Simulation summary

Formula, Space group, System, Theory, Remark, Result
the reaction Al(acac)(CH3)* → Al(acac)* + CH3* on Al/Rh-terminated RhAl(110), -, acac: acetylacetonate, rev-vdW-DF2, this method missed its lab check, activation energy from the adsorbed reactant 1.14 eV
c-Ge (Fd-3m) at a substitutional As doping level of 3.4×10²⁰ cm⁻³ (atomic fraction 0.781%), -, "periodic arrangement of neutral dopant atoms, undoped bulk r2SCAN cell dimensions, without spin-orbit coupling, E_CBM evaluated at L", LAK on r2SCAN geometries, the same calculation in HSE06 missed its lab check; the Fermi level is uncertain; the sampled k-points may miss some valleys, "E_F relative to the VB edge 1.003 eV; increase in the optical gap ΔE_g,opt 0.238 eV"
first transition state in the aqueous cleavage of the Si-O bond of Si(OSiH3)2F-OSiH3 (a cluster model of SiO2) by water (helped by F⁻), -, "3 further explicit waters, etchant at 1 mol/L, associative path; at this point: Si-O forms", B3LYP-D4/C-PCM, -, "distance between the central Si and the leaving O 1.620 Å; imaginary frequency (absolute value) 139 1/cm; length of the partially formed Si-O bond 2.321 Å; ∠(forming bond, bond to LG) 82 degrees"
gas-phase reaction Al(Me-amd)(CH3)2 → AlH(CH3)2 + CH3NC(CH3)NCH2, -, "Me-amd: N,N'-dimethylacetamidinate", RPBE//PBE0-D3(BJ), the same calculation in ωB97M-V missed its lab check, reaction enthalpy at 298 K 264.5 kJ mol⁻¹
"Al(111) slab, initially bare, with S surface coverage of 1.2 atoms per square nanometre", -, "reaction S(g) → S(surface), surface area of 0.83 nm² per cell", rev-vdW-DF2//r2SCAN+rVV10, r2SCAN+rVV10 missed its lab check, "integral reaction energy at this coverage, averaged from zero coverage -5.06 eV"
"Ru(0001), with a quarter layer of O in hcp hollows (2×2)", -, "C atom (in C2H6N; bonded to 3 H and N; C-N 1.47 Å) of the adsorbed product of the step SiMe3(NMe2) → SiMe3* + NMe2*, coverage 0.99 per nm²", r2SCAN ΔSCF on r2SCAN+rVV10 geometries, "its lab check passed, but had no case like this; the product may have lower forms", "C 1s binding energy (referenced to the Fermi level, calibrated to one measured line) 285.15 eV"
Ge-Ge bond cleavage by F⁻ in the germanium cluster model GeHF2-GeH3 in water, -, "associative attack at 1 molar etchant, with 3 more water molecules included explicitly", r2SCAN-D4/SMD//B3LYP-D4, "this method missed its lab check; no saddle was found, so a constrained structure stands in for it; in ωB97M-V/SMD it lies below a neighboring minimum, so is no barrier from that side", "relative Gibbs energy of TS1 (Ge-F formation, 25 °C, separated reactants taken as zero) 31.4 kJ mol⁻¹"
RuSi, "Pm-3m, #221", "freestanding nanowire (growth direction [100], diameter 0.93 nm), 16 atoms per unit cell, composition Ru8Si8", DFT-r2SCAN, "this method missed its lab check on elements' work functions; magnetic here, unlike the bulk, perhaps spuriously", Φ 4.52 eV
"methylated a-SiO2 representing SiOCH, with surface densities of 2.8 nm⁻² for Si-CH3 and 1.4 nm⁻² for OH", -, "reaction PH3 → PH2* + H* (with the H going to the surface's O, opening one of the surface's Si-O bonds), surface cell area 1.45 nm², p = 10 Pa", transition-state theory on HSE06-D3(BJ)//r2SCAN+rVV10, r2SCAN+rVV10 missed its lab check on sticking probabilities; a lower path may exist; one patch of a glass that a learned potential made; the slab may have a lower form; with estimated vibrations, log10 of the forward rate constant from the adsorbed state (s⁻¹) at 250 °C -15.3
h-BN, -, oxygen at an interstitial site, DD-RSH-CAM, -, "closest oxygen–boron distance, charge state 0 1.43 Å; closest oxygen–boron distance, charge state -1 1.52 Å; closest oxygen–boron distance, charge state -2 1.55 Å"
reduced-density amorphous InGaZnO4 (ρ = 4.75 g cm⁻³), -, "Zn atom (bonded to 4 O at 1.89 to 2.04 Å), defect-free, melt-quenched sample 5", LAK on r2SCAN geometries, such values missed their lab check; a learned potential made the glass, ⁶⁷Zn quadrupole coupling constant (C_Q) 21.2 MHz
gas-phase dissociation SbCl2(NMe2) → SbCl2 + NMe2, -, -, r2SCAN-D4//ωB97X-D3(BJ), not checked against measurements, BDE(0 K) 2.17 eV
pristine Cu(111), -, "benzoic acid adsorbed, surface cell area 0.88 nm², p = 10 Pa", transition-state theory on rev-vdW-DF2//r2SCAN+rVV10, this method missed its lab check on desorption, "log10(θ) at adsorption-desorption equilibrium for the intact molecule, 250 °C, reactions ignored -7.1"
"initially bare Ir(111), after adsorbing 7.9 H per nm²", -, 0.76 nm² cell, RPBE//r2SCAN+rVV10, r2SCAN+rVV10 missed its lab check on level shifts, surface work function 5.25 eV; work function change relative to the unmodified surface -0.11 eV
a-InGaZnO (In:Ga:Zn = 2:1:1), -, "O atom (bonded to 3 In and 1 Ga; 3.77 Å from the defect) at interstitial H (charge +1; as a hydroxyl; nearest metals Ga at 2.5 Å, In at 2.6 Å, In at 2.6 Å, Zn at 2.8 Å and In at 2.9 Å)", HSE06 on r2SCAN geometries, such values missed their lab check; a learned potential made the glass, ¹⁷O quadrupolar coupling constant C_Q 2.78 MHz
monoclinic HfO2, "P21/c, #14", "titanium incorporated on the hafnium sublattice, total magnetic moment 1 μB for q = -1 and 2 μB for q = -2", HISS, this method missed its lab check, transition level ε(-/2-) measured from the VBM 5.88 eV; transition level ε(-/2-) measured down from the CBM 0.69 eV
amorphous In-Ga-Zn oxide (In:Ga:Zn = 10:1:1), -, "O atom (bonded to 4 In; 2.69 Å from the defect) at an O vacancy holding one H (charge +1; as H on metal; the missing O was bonded to 4 In; nearest metals In at 2.1 Å, In at 2.2 Å, In at 2.3 Å, In at 2.6 Å and In at 3.5 Å)", DFT-r2SCAN, such values missed their lab check; a learned potential made the glass, ¹⁷O quadrupolar coupling constant C_Q 2.27 MHz; electric-field-gradient (EFG) asymmetry η 0.75
OH-terminated a-MoO3 (4.1 OH/nm²) as a model for molybdenum native oxide, -, "reaction [C6H5N]H* + MoO2Cl2 → [C6H5N]MoO2Cl* + HCl at a full inhibitor layer of aniline (bound by aniline + OH* → C6H6N* + H2O; 2.7 per nm²), less one molecule per cell,, surface cell area 1.46 nm², p = 10 Pa", transition-state theory on r2SCAN+rVV10, "not checked against measurements; a structure isn't fully relaxed; from a constrained structure, not a true saddle; one patch of a glass that a learned potential made; with estimated vibrations", log10 of the attempt frequency for reaction from the adsorbed state in s⁻¹ at 400 °C 13.2; log10 of the forward rate constant from the adsorbed state (s⁻¹) at 400 °C 1.1
monoclinic (P21/c) HfO2 with Sc on 18.8% of the cation sites and compensating vacancies on 4.69% of the O sites, -, "stress-free, one quasi-random Hf26Sc6O61 cell", r2SCAN+rVV10, -, calculated density 8.931 g cm⁻³; effective polar vibrational mode frequency 350 1/cm
BaMgGe, P4/nmm, r2SCAN structure, LAK + Boltzmann transport with a constant mean free path, "the same calculation in r2SCAN missed its lab check; its Fermi surface is small, so slight doping could change this greatly; the mean Hall coefficient's sign depends on the scattering that is assumed; so anisotropic that a polycrystal's value can lie far from the mean", "low-field ordinary Hall constant at 295 K for a field applied along the a direction (positive if hole-like) -2.90 ×10⁻¹⁰ m³/C; initial slope dρ_H/dB of the ordinary Hall resistivity at 295 K for B ∥ c (negative if electron-like) 27.9 ×10⁻¹⁰ m³/C; ordinary Hall effect (OHE) coefficient averaged over orientations at 295 K (weak field, negative for electrons) 7.37 ×10⁻¹⁰ m³/C"
SiO2/Si(001) (model 2), -, "Si dangling bond (backed by three Si, a centre of the Pb family) near the interface, 1.1 Å into the Si from interface 1, total charge 0, reaction: Si• + H2 → Si-H + H", DFT-HSE06, "one path at one site in one model; the released atom ends up bonded, not free; this method missed its lab check", energy change from the isolated neutral dangling bond and gaseous H2 to the initial state 0.20 eV; apparent activation energy relative to the separated neutral dangling bond and gas-phase H2 1.10 eV; energy of the separated products relative to the separated reactants 1.19 eV
Rh3W, "P63/mmc, #194", -, PBEsol + Boltzmann transport, the same calculation in r2SCAN missed its lab check, "a-axis phonon-limited resistivity at 373 K 25.9 uOhm cm; c-axis phonon-limited resistivity at 373 K 21.5 uOhm cm; average electrical resistivity over crystal directions at 373 K, phonon scattering only 24.2 uOhm cm"
cubic diamond (C), -, "sulfur substitutional, [defect] = 1×10²⁰ cm⁻³, q = +2, ignoring scattering from mobile carriers", PBEsol (partly with r2SCAN force constants) + T-matrix and Boltzmann transport, "the same calculation in r2SCAN missed its lab check on dopants that give free carriers; from a small supercell, whose images affect the defect strongly", 200 K lattice thermal conductivity 2030 W/m-K; 400 K lattice thermal conductivity 721 W/m-K; 600 K lattice thermal conductivity 541 W/m-K
the transition state of the gas-phase silylation PtCl2(CO)2 + SiH2Cl2 → Pt(SiHCl2)Cl(CO)2 + HCl, -, "singlet path, step 1 of 2", ωB97X-D3(BJ), -, imaginary frequency ν‡ (absolute value) 212 1/cm; platinum–hydrogen interatomic distance for the additional bond joining the reactants 1.76 Å; Pt–H Mayer BO (additional inter-reactant bond) 0.25; sum of Hirshfeld atomic charges Σq over the fragment from reactant 1 0.02 e